DFT results

Compound & Symmetry & Functional & Remark & Heat of formation [eV atom⁻¹] \\
\hline
V5PtC2 & Immm & r2SCAN+SOC & doubtful: it includes the strain energy of another functional's geometry & -0.53 \\
Zr$_{4}$PbC$_{2}$Se & P-6m2 & r²SCAN & - & -1.13 \\
Y$_{2}$InC & P6$_{3}$/mmc & MS0 & - & -0.49 \\
Ti$_{3}$ZrS$_{8}$ & R-3m & r2SCAN+D3(BJ) & - & -1.62 \\
NaAuH$_{2}$S$_{2}$ & Pm & rev-vdW-DF2 & - & -0.36 \\
Ge$_{2}$S$_{3}$Se & Cm & MACE-MPA-0+D3(BJ) (machine-learned potential) & - & -0.35 \\
Sn3GeO & Cmcm & GGA-PBEsol & - & -0.26 \\
La$_{2}$Rh$_{4}$CoBi$_{3}$ & P-4m2 & HSE & - & -0.70 \\
Mg$_{2}$Hg$_{3}$S$_{4}$Se & Imm2 & MS-PBEl & doubtful: it includes the strain energy of another functional's geometry & -0.63 \\
SrNiPdSn & P-6m2 & SevenNet-0 (machine-learned potential) & - & -0.51 \\
C$_{20}$H$_{12}$F$_{2}$N$_{4}$O$_{4}$ & Cc & HSE06+D3(BJ) & doubtful: it includes the strain energy of another functional's geometry & -0.21 \\
MgSnF$_{6}$ & P-31c & LDA & doubtful: it includes the strain energy of another functional's geometry & -3.12 \\